1. SrYAgSeS$_2$ [Cmcm]: DFT (r2SCAN) (remark: elastically unstable) elastic stiffness C11 121 GPa, elastic stiffness C12 35.5 GPa, elastic stiffness C13 24.5 GPa, elastic stiffness C22 77.9 GPa, elastic stiffness C23 22.0 GPa, elastic stiffness C33 84.1 GPa